Computed values

We ran DFT (r2SCAN) on polar orthorhombic (Pca21) HfO2 with Ce on 18.8% of the cation sites (stress-free, one quasi-random Hf26Ce6O64 cell, uniform polarization reversal with oxygen crossing the cation planes, through Pbcm) (remark: the same calculation in r2SCAN+rVV10 missed its lab check; real films switch at far lower fields) and found that its intrinsic coercive field from the path's steepest slope (forward) is 16.2 MV/cm and its intrinsic coercive field from the path's steepest slope (backward) is 15.5 MV/cm.
We ran r²SCAN ΔSCF on an O atom (neighbours Ga at 1.86 Å (which has 5 O), Ga at 1.87 Å (3 O), Zn at 1.95 Å (5 O); 3.23 Å from the defect) at an O vacancy (charge 0; the missing O was bonded to 1 In, 2 Ga and 1 Zn; nearest metals Ga at 1.5 Å, Zn at 1.7 Å, Ga at 2.4 Å, In at 2.5 Å and In at 3.5 Å) in InGaZnO4 quenched into the amorphous state at 270 K ps⁻¹ (remark: not checked against measurements; a learned potential made the glass) and found that its core-level O 1s binding-energy shift (relative to its element's mean in the defect-free film) is 0.05 eV.
We ran rev-vdW-DF2 on an ordered monolayer of the phosphonic acid C12H27O3P (R-PO(OH)2 → RPO3H* + H*, R = dodecyl, H* on a surface anion) on bare monoclinic HfO2(001) (3.79 molecules per nm², 1 per cell) (remark: this kind of calculation missed its lab check; includes a rearrangement of the surface) and found that its monolayer thickness (from the uncoated surface's top atom to the molecules', not counting H) is 12.1 Å.
When an adlayer of CH2CHCH2 on Ni-terminated δ-Ni2Si(100) (axes b < a < c) (1.05 nm² cell) is calculated with optB88-vdW//rev-vdW-DF2 (remark: not checked against measurements; a forced packing, past saturation), the mean formation energy per adsorbate (7.6 per nm², against CH4(g) and H2(g)) is 3.27 eV.
When the CH2 + S⁺ dissociation channel of isolated H2CS⁺ is calculated with ωB97M-V//ωB97X-D3(BJ) (remark: not checked against measurements), the dissociation energy at 0 K is 6.79 eV.
We ran transition-state theory on HSE06-D3(BJ)//r²SCAN+rVV10 on the reaction O-H* + Mo(NtBu)2(NMe2)2 → O-Mo(NtBu)2(NMe2)* + HNMe2 (Mo(NtBu)2(NMe2)2 = bis(tert-butylimido)bis(dimethylamido)molybdenum) at a full inhibitor layer of (dimethylamino)trimethylsilane (bound by SiMe3(NMe2) + H* → SiC3H9* + C2H7N; 2.7 per nm²), less one molecule per cell, on amorphous Al2O3 with 7.2×10¹⁴ OH/cm² (1.11 nm² supercell, gas pressure 10 Pa) (remark: not checked against measurements; crowded by its periodic images; from a constrained structure, not a true saddle; one patch of a glass that a learned potential made; the slab has a lower form; the true top may be higher; with estimated vibrations) and found that its Arrhenius activation energy of the reaction from the adsorbed state (250 °C) is 0.87 eV and its log10 of the rate constant of the reaction from the adsorbed state in s⁻¹ (250 °C) is 1.8.
When the etch step (*O)3SiF + H2O(g) → (*O)2SiF(OH) + *OH (H2O breaking the Si-O back bond) on hydroxylated α-cristobalite SiO2(101) surface with a single-silanol density of 4.9 OH/nm² (simulation cell with a 1.63 nm² cross-section parallel to the surface) is calculated with transition-state theory on rev-vdW-DF2//r²SCAN+rVV10 (remark: r2SCAN+rVV10 missed its lab check on barriers; a higher saddle may lie on the way), the log10 of the rate of crossing the barrier in s⁻¹ (from the gas at 1 Torr, per free site, 25 °C) is -15.2, the log10 of the rate of crossing the barrier in s⁻¹ (from the gas at 1 Torr, per free site, 250 °C) is -7.8, the log10 of the rate of crossing the barrier in s⁻¹ (from the gas at 1 Torr, per free site, 600 °C) is -3.7, the log10 of the rate constant of crossing the barrier in s⁻¹ (from the adsorbed state, 25 °C) is -14.5, the log10 of the rate constant of crossing the barrier in s⁻¹ (from the adsorbed state, 250 °C) is -3.0 and the log10 of the rate constant of crossing the barrier in s⁻¹ (from the adsorbed state, 600 °C) is 3.1.
When gaseous Ti(C18H24N2)(NMe2)2 (C18H24N2 has SMILES CC1(C)CC(C)(C)CC(c2ccc[n-]2)(c2ccc[n-]2)C1) (from the crystal with space group P21/c, 4 formula units per primitive cell) is calculated with rev-vdW-DF2, the dipole moment is 4.28 D, the mean Ti-N bond length is 2.022 Å and the mean Ti-C bond length is 2.391 Å.
When zinc blende GaN with Ca on 25% of the cation sites and Ta on 12.5% of the cation sites (stress-free, one quasi-random Ga30Ca12Ta6N48 cell) is calculated with DFT (LDA) (remark: not checked against measurements), the lattice constant a is 4.668 Å.
We ran DFT (r2SCAN) on Ru occupying Si sites at the (011) twin plane in C54 TiSi2 (solute density 0.88 per nm², axis labels chosen so that a < b < c) (remark: not checked against measurements) and found that its segregation energy from the same sort of site in bulk TiSi2 (negative if bound) (most stable site) is -0.61 eV.
When the gas-phase reaction Sr(OH)2 → Sr(OH) + OH is calculated with a collision-limit estimate on PBE0-D3(BJ) (remark: not checked against measurements), the log10 of an upper bound on the high-pressure rate constant in s⁻¹ (200 °C) is -29.0, the log10 of an upper bound on the high-pressure rate constant in s⁻¹ (300 °C) is -21.0 and the log10 of an upper bound on the high-pressure rate constant in s⁻¹ (400 °C) is -15.4.
We ran r²SCAN with HSE06 band edges on an In_Si center in zircon-type hafnium orthosilicate (dopant-favourable growth limit, (Δμ_In, Δμ_Si) = (-2.98, -7.1) eV with respect to the elements) (remark: not converged with the cell's size; an unsure finite-size correction; not checked against measurements) and found that its formation energy with Fermi level at valence band top (charge +3) is 2.13 eV.